r2SCAN + SOC run on Tl2PO3 [Pbca] finished: valence-band spin splitting Δ_v = 0.00 meV, spin-splitting coefficient α_VB = 0.00 eV Å, spin-orbit-induced spin splitting in the conduction band = 0.00 meV, SOC-induced spin-splitting parameter α (conduction band) = 0.00 eV Å
r2SCAN + SOC run on Fr3PaSe4 [Cmmm] finished: valence-band spin splitting Δ_v = 0.00 meV, spin-splitting coefficient α_VB = 0.00 eV Å, spin-orbit-induced spin splitting in the conduction band = 0.00 meV, SOC-induced spin-splitting parameter α (conduction band) = 0.00 eV Å
r2SCAN + SOC run on In2(HPO3)3 [P63/m] finished: valence-band spin splitting Δ_v = 0.00 meV, spin-splitting coefficient α_VB = 0.00 eV Å, spin-orbit-induced spin splitting in the conduction band = 0.00 meV, SOC-induced spin-splitting parameter α (conduction band) = 0.00 eV Å
r2SCAN + SOC run on BaInF₅ [C2/c, No. 15] finished: valence-band spin splitting Δ_v = 0.00 meV, spin-splitting coefficient α_VB = 0.00 eV Å, spin-orbit-induced spin splitting in the conduction band = 0.00 meV, SOC-induced spin-splitting parameter α (conduction band) = 0.00 eV Å
r2SCAN + SOC run on AgSbF₆ [Fm3̄m, No. 225] finished: valence-band spin splitting Δ_v = 0.00 meV, spin-splitting coefficient α_VB = 0.00 eV Å, spin-orbit-induced spin splitting in the conduction band = 0.00 meV, SOC-induced spin-splitting parameter α (conduction band) = 0.00 eV Å
r2SCAN + SOC run on LiSrIBr2 [P21/m] finished: valence-band spin splitting Δ_v = 0.00 meV, spin-splitting coefficient α_VB = 0.00 eV Å, spin-orbit-induced spin splitting in the conduction band = 0.00 meV, SOC-induced spin-splitting parameter α (conduction band) = 0.00 eV Å
r2SCAN + SOC run on Ba2GeO4 [Pnma] finished: valence-band spin splitting Δ_v = 0.00 meV, spin-splitting coefficient α_VB = 0.00 eV Å, spin-orbit-induced spin splitting in the conduction band = 0.00 meV, SOC-induced spin-splitting parameter α (conduction band) = 0.00 eV Å
r2SCAN + SOC run on Cu8SiS6 [Pmn21] finished: valence-band spin splitting Δ_v = 27 meV, spin-splitting coefficient α_VB = 0.39 eV Å, spin-orbit-induced spin splitting in the conduction band = 0.00 meV
r2SCAN + SOC run on Y₃In₅S₁₂ [P2₁/m, No. 11] finished: valence-band spin splitting Δ_v = 0.00 meV, spin-splitting coefficient α_VB = 0.00 eV Å, spin-orbit-induced spin splitting in the conduction band = 0.00 meV, SOC-induced spin-splitting parameter α (conduction band) = 0.00 eV Å
r2SCAN + SOC run on KSi [I4₁/acd, No. 142] finished: valence-band spin splitting Δ_v = 0.00 meV, spin-splitting coefficient α_VB = 0.00 eV Å, spin-orbit-induced spin splitting in the conduction band = 0.00 meV, SOC-induced spin-splitting parameter α (conduction band) = 0.00 eV Å
r2SCAN + SOC run on TaC₂H₆SeCl₅ [Cmc2₁, No. 36] finished: valence-band spin splitting Δ_v = 9 meV, spin-splitting coefficient α_VB = 0.11 eV Å, spin-orbit-induced spin splitting in the conduction band = 13 meV, SOC-induced spin-splitting parameter α (conduction band) = 0.05 eV Å
r2SCAN + SOC run on Li₂B₂S₇ [C2/c, No. 15] finished: valence-band spin splitting Δ_v = 0.00 meV, spin-splitting coefficient α_VB = 0.00 eV Å, spin-orbit-induced spin splitting in the conduction band = 0.00 meV, SOC-induced spin-splitting parameter α (conduction band) = 0.00 eV Å
r2SCAN + SOC run on MgSeO₄ [I4̄, No. 82] finished: valence-band spin splitting Δ_v = 0.00 meV, spin-orbit-induced spin splitting in the conduction band = 0.00 meV
r2SCAN + SOC run on Mg₂NbBO₆ [Pnma, No. 62] finished: valence-band spin splitting Δ_v = 0.00 meV, spin-splitting coefficient α_VB = 0.00 eV Å, spin-orbit-induced spin splitting in the conduction band = 0.00 meV, SOC-induced spin-splitting parameter α (conduction band) = 0.00 eV Å
r2SCAN + SOC run on UI₂Br₄ [P1̄, No. 2] finished: valence-band spin splitting Δ_v = 0.00 meV, spin-splitting coefficient α_VB = 0.00 eV Å, spin-orbit-induced spin splitting in the conduction band = 0.00 meV, SOC-induced spin-splitting parameter α (conduction band) = 0.00 eV Å
r2SCAN + SOC run on Se₂O₂F₂ [C2, No. 5] finished: valence-band spin splitting Δ_v = 0.00 meV, spin-splitting coefficient α_VB = 0.09 eV Å, spin-orbit-induced spin splitting in the conduction band = 30 meV
r2SCAN + SOC run on PaI₄F [I4/m, No. 87] finished: valence-band spin splitting Δ_v = 0.00 meV, spin-splitting coefficient α_VB = 0.00 eV Å, spin-orbit-induced spin splitting in the conduction band = 0.00 meV, SOC-induced spin-splitting parameter α (conduction band) = 0.00 eV Å
r2SCAN + SOC run on C₁₈H₂₈Br₂ [P1̄, No. 2] finished: valence-band spin splitting Δ_v = 0.00 meV, spin-splitting coefficient α_VB = 0.00 eV Å, spin-orbit-induced spin splitting in the conduction band = 0.00 meV, SOC-induced spin-splitting parameter α (conduction band) = 0.00 eV Å
r2SCAN + SOC run on La₂Si₂O₇ [C2/m, No. 12] finished: valence-band spin splitting Δ_v = 0.00 meV, spin-splitting coefficient α_VB = 0.00 eV Å, spin-orbit-induced spin splitting in the conduction band = 0.00 meV, SOC-induced spin-splitting parameter α (conduction band) = 0.00 eV Å
r2SCAN + SOC run on SrLa₂Se₄ [Pnma, No. 62] finished: valence-band spin splitting Δ_v = 0.00 meV, spin-splitting coefficient α_VB = 0.00 eV Å, spin-orbit-induced spin splitting in the conduction band = 0.00 meV, SOC-induced spin-splitting parameter α (conduction band) = 0.00 eV Å
r2SCAN + SOC run on BaSn₂P₂ [P4₂mc, No. 105] finished: valence-band spin splitting Δ_v = 110 meV, spin-orbit-induced spin splitting in the conduction band = 0.00 meV
r2SCAN + SOC run on BaTiNb₂O₈ [C2/m, No. 12] finished: valence-band spin splitting Δ_v = 0.00 meV, spin-splitting coefficient α_VB = 0.00 eV Å, spin-orbit-induced spin splitting in the conduction band = 0.00 meV, SOC-induced spin-splitting parameter α (conduction band) = 0.00 eV Å
r2SCAN + SOC run on RbSnP [P63mc] finished: valence-band spin splitting Δ_v = 10 meV, spin-splitting coefficient α_VB = 0.13 eV Å, spin-orbit-induced spin splitting in the conduction band = 5 meV, SOC-induced spin-splitting parameter α (conduction band) = 0.37 eV Å
r2SCAN + SOC run on CsCuZnS₂ [Cmme, No. 67] finished: valence-band spin splitting Δ_v = 0.00 meV, spin-splitting coefficient α_VB = 0.00 eV Å, spin-orbit-induced spin splitting in the conduction band = 0.00 meV, SOC-induced spin-splitting parameter α (conduction band) = 0.00 eV Å
r2SCAN + SOC run on Pb₂(C₂O₄)Cl₂ [C2/m, No. 12] finished: valence-band spin splitting Δ_v = 0.00 meV, spin-splitting coefficient α_VB = 0.00 eV Å, spin-orbit-induced spin splitting in the conduction band = 0.00 meV, SOC-induced spin-splitting parameter α (conduction band) = 0.00 eV Å
r2SCAN + SOC run on Rb2NaScBr6 [I4/m] finished: valence-band spin splitting Δ_v = 0.00 meV, spin-splitting coefficient α_VB = 0.00 eV Å, spin-orbit-induced spin splitting in the conduction band = 0.00 meV, SOC-induced spin-splitting parameter α (conduction band) = 0.00 eV Å
r2SCAN + SOC run on ZnGaON [Pmc2₁, No. 26] finished: valence-band spin splitting Δ_v = 0.00 meV, spin-orbit-induced spin splitting in the conduction band = 0.00 meV
r2SCAN + SOC run on SrHfF₆ [Cmme, No. 67] finished: valence-band spin splitting Δ_v = 0.00 meV, spin-splitting coefficient α_VB = 0.00 eV Å, spin-orbit-induced spin splitting in the conduction band = 0.00 meV, SOC-induced spin-splitting parameter α (conduction band) = 0.00 eV Å
r2SCAN + SOC run on LaAc₃Al₄O₁₂ [R3̄m, No. 166] finished: valence-band spin splitting Δ_v = 0.00 meV, spin-splitting coefficient α_VB = 0.00 eV Å, spin-orbit-induced spin splitting in the conduction band = 0.00 meV, SOC-induced spin-splitting parameter α (conduction band) = 0.00 eV Å
r2SCAN + SOC run on Cs₃AsTe₃ [C2/m, No. 12] finished: valence-band spin splitting Δ_v = 0.00 meV, spin-splitting coefficient α_VB = 0.00 eV Å, spin-orbit-induced spin splitting in the conduction band = 0.00 meV, SOC-induced spin-splitting parameter α (conduction band) = 0.00 eV Å
r2SCAN + SOC run on NaCdInCl₆ [P3̄1c, No. 163] finished: valence-band spin splitting Δ_v = 0.00 meV, spin-splitting coefficient α_VB = 0.00 eV Å, spin-orbit-induced spin splitting in the conduction band = 0.00 meV, SOC-induced spin-splitting parameter α (conduction band) = 0.00 eV Å
r2SCAN + SOC run on C₁₂H₁₀N₂PtS₂ [C2/c, No. 15] finished: valence-band spin splitting Δ_v = 0.00 meV, spin-splitting coefficient α_VB = 0.00 eV Å, spin-orbit-induced spin splitting in the conduction band = 0.00 meV, SOC-induced spin-splitting parameter α (conduction band) = 0.00 eV Å